Crystal & Space group & Theory & Result \\
\hline
CaLaRh2Ga4 & Amm2 & r²SCAN & ratio of absorption cross-section to particle volume for a small sphere suspended in water at wavelengths of 400 to 700 nm 19 μm²/μm³; ratio of absorption cross-section to particle volume for a small sphere suspended in water at wavelengths of 700 to 1350 nm 5.7 μm²/μm³ \\
cubic TiCrFeAl & #216 & r²SCAN & compression modulus 143 GPa \\
triclinic C$_{10}$H$_{9}$NO$_{3}$ & #2 & r2SCAN+rVV10 & formation energy from the elements -0.29 eV/atom \\
tetragonal WRh$_{2}$Cu & #139 & r²SCAN & theoretical electronic band gap 0.00 eV \\